Simulation summary

With GGA-PBEsol, we obtain for Mn2Fe10Pt2CoNi [Imm2, #44] a formation energy from the elements of 0.02 eV atom⁻¹. With HSE12s, we obtain for the (11-20) surface of BaIr [P6_3/mmc, #194] (d_slab = 10.9 Å) a workfunction of 2.29 eV. Calculations on Rb incorporated on the Ba sublattice (Rb_{Ba}) (site 2 of 2) in Ba2Bi2O7 [Imma, #74] (1 in every 8 substituted) with r²SCAN yield a cell parameter a of 7.993 Å, a b lattice parameter of 11.09 Å, a lattice parameter c of 8.192 Å, an average distance from the dopant site to its 8 nearest neighbors of 2.945 Å and a per-atom volume change ΔV/V_0 of 0.418 %. Calculations on Mo incorporated on the W sublattice (Mo_{W}) in WMn2Si [Fm-3m, #225] (1 in every 8 substituted) with r2SCAN+SOC yield a DOS within ~0.4 eV of E_F of 0.443 states/eV per atom. Calculations on Y3Sc3RuBi2 [P31m, #157] with r²SCAN yield a DOS within ~0.4 eV of E_F of 0.865 states/eV per atom. With GGA-PBEsol, we obtain for a (001) film of Sc2ZrN3 (about 10 Å thick ({110} on the underlying cubic axes)) a workfunction of 2.36 eV. Calculations on Fe incorporated on the Ir sublattice (Fe_{Ir}) (next to 6 Al, 4 Ir, 2 Ru and 2 Ti) in Ti2Ru3Ir3Al4 [Imm2, #44] (1 in every 6 substituted) with HSE yield a DOS within ~0.4 eV of E_F of 0.229 states/eV per atom. Calculations on the (001) surface of TlCdBr3 [Pnma, #62] (d_slab = 7.6 Å) with SG4 yield a valence band maximum below the vacuum level of 6.27 eV. With LDA, we obtain for S incorporated on the B sublattice (S_{B}) in tetragonal dichromium boride (1 in every 8 substituted) a DOS within ~0.4 eV of E_F of 0.871 states/eV per atom. With HSE, we obtain for Sb incorporated on the Se sublattice (Sb_{Se}) in Ag3NO3Se [R3c, #161] (1 in every 4 substituted) a calculated widest band gap in the vicinity of the Fermi level of 1.509 eV and a calculated ε(lowest unoccupied) − ε(highest occupied) of 0.000 eV. Calculations on the (11-20) surface of CdInSbS [R3m, #160] (d_slab = 4.4 Å) with HSEsol yield a calculated energy gap of 2.59 eV. With r²SCAN, we obtain for Re incorporated on the Fe sublattice (Re_{Fe}) (next to 8 Fe) in triiron aluminide [Fm-3m, #225] (1 in every 24 substituted) a DOS within ~0.4 eV of E_F of 0.812 states/eV per atom, an electron spin polarization in an energy window around E_F of -46.05 % and a largest single-site spin moment (m_max) of 2.743 Bohr magnetons. Calculations on Co3Ga2 [P4/mmm, #123] with r²SCAN (remark: doubtful) yield a calculated energy gap of 0.00 eV. Calculations on Nb5Mo4Fe [P4/mmm, #123] with r²SCAN yield a DOS within ~0.2 eV of E_F of 0.649 states/eV per atom, an electron spin polarization in an energy window around E_F of 9.87 % and a largest single-site spin moment (m_max) of 1.910 Bohr magnetons. Calculations on the (10-10) surface of Hf2Zr7 [P-62m, #189] (d_slab = 7.5 Å) with r2SCAN+SOC yield a calculated energy gap of 0.00 eV. With r2SCAN+D3(BJ), we obtain for the (001) surface of Sr5Se4Te [I4/m, #87] (d_slab = 12.6 Å) a surface formation energy of 0.49 J m⁻². Calculations on Cu2AgAuGa4O8 [C2/m, #12] with GGA-PBEsol yield a volume per atom of 11.4 Å3/atom. With EAM (force field), we obtain for the (010) surface of Au6CuAl2 [Fmmm] (11.2 Å film) a surface formation energy of 1.20 J m⁻². Calculations on the (11-20) surface of Zr2GaC [R3m, #160] (d_slab = 9.9 Å) with vdW-DF3-opt1 yield a DOS within ~0.2 eV of E_F of 0.614 states/eV per atom. Calculations on the (10-10) surface of La2IrAg [R-3m, #166] (d_slab = 12.1 Å) with HSE (remark: doubtful: it includes the strain energy of another functional's geometry) yield a surface formation energy of 0.81 J m⁻². Calculations on a neutral Ga vacancy defect (Vac_{Ga}) (next to 4 As) in InGa3NAs3 [Pm, #6] (32-site supercell) with HSE yield a DOS within ~0.4 eV of E_F of 0.089 states/eV per atom. Calculations on Mo3RuGe4 [R3, #146] with GGA-PBEsol yield a DOS within ~0.4 eV of E_F of 0.739 states/eV per atom and a ΔH_mix relative to RuGe (P213) and MoGe (P213) of 17.75 meV atom⁻¹. Calculations on Zn incorporated on the In sublattice (Zn_{In}) (site 1 of 3) in RhIn6 [P4/mmm, #123] (2.78% Zn doping) with r²SCAN yield a cell parameter a of 4.559 Å, a lattice parameter c of 7.989 Å, an average distance from the dopant site to its 12 nearest neighbors of 3.223 Å and a per-atom volume change ΔV/V_0 of -1.042 %. With HISS, we obtain for the (11-20) surface of ScZrN2 [R-3m, #166] (d_slab = 11.2 Å) a workfunction of 2.32 eV.